{"compound": "CaMgSn", "space_group": "Pnma", "method": "r2SCAN meta-GGA", "formation enthalpy [eV per atom]": -0.65}
{"compound": "CuHfInS3", "space_group": "Cmcm, no. 63", "method": "DFT (PBE)", "formation enthalpy [eV per atom]": -0.95}
{"compound": "γ-vanadium dihydride", "system": "no spin", "method": "r2SCAN meta-GGA", "formation enthalpy [eV per atom]": -0.24}
{"compound": "Cs2Ba2AsP", "space_group": "P4mm", "method": "r2SCAN+rVV10", "formation enthalpy [eV per atom]": -0.92}